First-principles data

Formula; Symmetry; System; Method; Remark; Result
bare RuAl(110) surface; -; "surface Al atom (bonded to 6 Ru and 3 Al, and to F of the adsorbate; level with the adsorbate-free surface's top heavy atom) beside reacted CF2 (split into CF (on Ru) and F (on Al)), coverage 1.00 per nm²"; PBEsol ΔSCF on r2SCAN+rVV10 geometries; "its lab check passed, but had no case like this; its calibration, in a metal, may not carry over; other products may be lower"; core-level Al 2p3/2 binding energy (from the Fermi level, calibrated to one measured line) 72.71 eV
amorphous InGaZnO4; -; "Zn atom (bonded to 4 O; 2.33 Å from the defect) at interstitial H (charge -1; as a hydroxyl; nearest metals Ga at 2.2 Å, Zn at 2.3 Å, Ga at 2.7 Å, Ga at 2.7 Å and In at 3.0 Å)"; DFT-r2SCAN; "such values missed their lab check; a learned potential made the glass; metals trap two of the electrons, and in HSE06 such forms are almost never as stable as charge +1"; "quadrupole coupling C_Q of ⁶⁷Zn 20.6 MHz; field-gradient asymmetry η 0.81"
a single Co adatom on one layer of pseudomorphic Ag on Mo(110); -; -; DFT-PBEsol; "the same calculation in r2SCAN+rVV10 missed its lab check on metal adatoms; the clean slab's structure differs between functionals; the added element's arrangement is assumed"; adsorption energy from the free atom (negative if bound) -3.112 eV
LiNbO3; R3c; LiNbO3-type structure, in shear on (01-12) along [0-111], other stresses relaxed; DFT-r2SCAN; -; "volume change (at 16.6% shear strain) 2.0 %; volume change (at 17.5% shear strain) 2.7 %; volume change (at 17.9% shear strain) 3.4 %; volume change (at 18.4% shear strain) 4.2 %; volume change (at 19.2% shear strain) 6.5 %; volume change (at 21% shear strain) 10.7 %"
bare monoclinic HfO2(-111); -; "surface Hf atom (bonded to 6 O, and to F of the adsorbate; 1.2 Å below the adsorbate-free surface's top heavy atom; one of 3 alike) beside reacted MoF6 (split into F5Mo (on Hf and O) and F (on Hf)), coverage 0.76 per nm²"; PBEsol ΔSCF on r2SCAN+rVV10 geometries; "its lab check passed, but had no case like this; other products may be lower; less sure for a transition metal in a compound"; core-level Hf 4f7/2 binding-energy shift (relative to the substrate's own line) 0.04 eV
gaseous Si(NMe2)2(NEtMe); -; name: bis(dimethylamido)(ethylmethylamido)silicon; ωB97M-V without VV10//ωB97X-D3(BJ); -; dipole moment 1.03 D
amorphous multicomponent oxide with In, Ga and Zn cations in a mole ratio of 1:3:2; -; "Zn atom (with a share of the trapped electrons; neighbours O at 1.98, 2.04 and 2.19 Å; nearest metal Ga at 2.37 Å; 2.45 Å from the defect) at interstitial H (charge -1; as a hydroxyl; nearest metals Ga at 2.3 Å, Zn at 2.5 Å, Ga at 2.8 Å, Zn at 2.8 Å and Ga at 2.9 Å)"; LAK on r2SCAN geometries; "such values missed their lab check; a learned potential made the glass; metals trap two of the electrons, and in HSE06 such forms are almost never as stable as charge +1"; "quadrupole coupling C_Q of ⁶⁷Zn 23.6 MHz; field-gradient asymmetry η 0.73"
LuPtSi (lutetium platinum silicide); Pnma; r2SCAN structure, axes b < a < c; DFT-r2SCAN; -; "product ρλ of resistivity and mean free path (constant mean free path, along a) 23.4 ×10⁻¹⁶ Ω m²; product ρλ of resistivity and mean free path (constant mean free path, along b) 10.5 ×10⁻¹⁶ Ω m²; product ρλ of resistivity and mean free path (constant mean free path, along c) 25.1 ×10⁻¹⁶ Ω m²; product ρλ of resistivity and mean free path (constant mean free path, from the conductivity's mean over directions) 16.9 ×10⁻¹⁶ Ω m²"
copper; Fm3̄m; point defect Ru_Cu; DFT-r2SCAN; -; "Bader charge of Ru -0.23 e; magnetic moment of Ru 0.0 μB; relaxation volume 3.1 Å³; shortest Ru-Cu distance 2.56 Å"
single-silanol-terminated (101) surface of α-cristobalite SiO₂ with a hydroxyl density of 4.9 nm⁻²; -; etch step (*O)3Si(CH3) + H(g) → (*O)3Si(CH2•) + H2(g) (H• taking H), 1.63 nm² cell; transition-state theory on HSE06-D3(BJ)//r2SCAN+rVV10; "this method missed its lab check on barriers; semilocal DFT tends to lower or remove radicals' barriers"; "log10 of the rate of crossing the barrier in s⁻¹ (from the gas at 1 Torr, per free site, 25 °C) 0.3; log10 of the rate of crossing the barrier in s⁻¹ (from the gas at 1 Torr, per free site, 250 °C) 2.5; log10 of the rate of crossing the barrier in s⁻¹ (from the gas at 1 Torr, per free site, 600 °C) 3.7"
the reaction CH3NCH* → CH3N* + CH* on Si-terminated CoSi2(111); -; -; r2SCAN+rVV10//rev-vdW-DF2; the same calculation in rev-vdW-DF2 missed its lab check; activation barrier from the adsorbed reactant 1.58 eV
regular Si-Si bond plus added hydrogen in the near-interface region of SiO₂-covered Si(001) (model 2); -; 1.9 Å into the Si from interface 1; DFT-HSE06; "one site in one model; not checked against measurements"; "binding energy (positive if bound) relative to interstitial H 7.0 Å into the Si (Fermi level at the VBM of Si) 0.70 eV; binding energy (positive if bound) relative to interstitial H 7.0 Å into the Si (Fermi level at mid-gap of Si) 0.70 eV; binding energy (positive if bound) relative to interstitial H 7.0 Å into the Si (Fermi level at the CBM of Si) 0.59 eV"
polar Pca2₁ Hf₀.₅Zr₀.₅O₂ containing Sc on 6.25% of cation sites together with compensating O-site vacancies on 1.56% of O sites; -; (001) film at +3% biaxial strain, one quasi-random Hf15Zr15Sc2O63 cell; r2SCAN+rVV10; not checked against measurements; "lattice constant a 5.398 Å; lattice constant b 5.191 Å; lattice constant c 4.992 Å"
bare Si(100) in the p(2×2) buckled-dimer reconstruction; -; "Cl atom (bonded to Hf, and to Si of the surface; one of 2 alike) of intact adsorbed HfCl4, coverage 0.85 per nm²"; HSE06 ΔSCF on r2SCAN+rVV10 geometries; "not checked against measurements; at best metastable, as a reacted form is lower"; core-level Cl 2p3/2 binding-energy shift (relative to Cl bonded to Hf in gaseous HfCl4) -1.26 eV
CH₃ on EtCp-precovered Ru(0001) (1.9 EtCp/nm²); -; 1.59 nm² cell; rev-vdW-DF2; -; "net Bader charge on the adsorbate -0.34 e; work function change on adsorption -0.16 eV; highest harmonic wavenumber of the adsorbate 2783 cm-1"
corundum (alumina); -; point defect Cuᵢ, charge 0, spin 1/2, about C1 symmetry, nucleus: O with 3 Al at 1.80 to 1.89 Å and 1 Cu at 2.03 Å, 2.45 Å from the atom with the most spin; r2SCAN on HSE06 geometries; this charge is never the stable one; net spin on the atom (in its Voronoi cell) 0.125 electrons
cerium-doped tetragonal-phase HfO₂ (P42/nmc), doping level 6.25% of cation sites; -; clamped to the polar phase's (111) plane at 0% biaxial strain, in its own lowest orientation, one quasi-random Hf30Ce2O64 cell; r2SCAN+rVV10; -; "volume per cation site 33.44 Å³; mean in-plane stress (positive if tensile) 0.2 GPa"
amorphous multicomponent oxide with In, Ga and Zn cations in a mole ratio of 1:1:2; -; In atom (bonded to 5 O at 2.06 to 2.30 Å), defect-free, quenched sample 6; LAK on r2SCAN geometries; "such values missed their lab check, which had only other elements; a learned potential made the glass"; quadrupole coupling C_Q of ¹¹⁵In -138 MHz
loss of CO from gas-phase W(C₆H₆)(CO)₃⁺ to form W(C₆H₆)(CO)₂⁺; -; -; ωB97M-V//ωB97X-D3(BJ); "not checked against measurements; far from the other functionals"; dissociation energy at 0 K 2.05 eV
RuB2; Pmmn; r2SCAN structure, axes a < c < b; DFT-HSE06; -; ballistic conductance per area (across the (111) plane) 0.306 ×10¹⁵ S/m²
LuCuSi (lutetium copper silicide); P6₃/mmc; r2SCAN structure; PBEsol + Boltzmann transport with a constant mean free path; "the same calculation in r2SCAN missed its lab check; the mean Hall coefficient's sign depends on the scattering that is assumed"; "ordinary weak-field Hall coefficient at 295 K (negative if electron-like) (field along a) -1.15 ×10⁻¹⁰ m³/C; ordinary weak-field Hall coefficient at 295 K (negative if electron-like) (field along c) -3.55 ×10⁻¹⁰ m³/C; ordinary weak-field Hall coefficient at 295 K (negative if electron-like) (averaged over directions) -1.95 ×10⁻¹⁰ m³/C"
gaseous VBr4; -; name: vanadium tetrabromide; PBE0-D3(BJ)//ωB97X-D3(BJ); "not checked against measurements; the double hybrid and the other functionals disagree"; "vertical ionization energy 8.88 eV; adiabatic ionization energy 8.78 eV"
splitting of CH₂OH* into co-products CH₂* and OH* on the (110) face of tungsten; -; -; harmonic transition-state theory on RPBE//rev-vdW-DF2; -; "log10 of the forward rate constant in s⁻¹ (200 °C) 11.6; log10 of the forward rate constant in s⁻¹ (300 °C) 11.9; log10 of the forward rate constant in s⁻¹ (400 °C) 12.1; log10 of the backward rate constant in s⁻¹ (300 °C, per site at unit coverages) -2.2"
4H-SiC; P63mc; O on C's site next to a vacancy of C, 4H polytype, charge -1, spin 1/2, on the hexagonal site of C and the quasi-cubic site of C, about Cs symmetry, nucleus: Si with 2 C at 2.19 to 2.20 Å and 3 Si at 2.30 to 2.42 Å, with the most spin; DFT-HSE06; -; "net spin on the atom (in its Voronoi cell) 0.165 electrons; net s spin on the atom (in its PAW sphere) 0.082 electrons; net p spin on the atom (in its PAW sphere) 0.009 electrons; net d spin on the atom (in its PAW sphere) 0.009 electrons"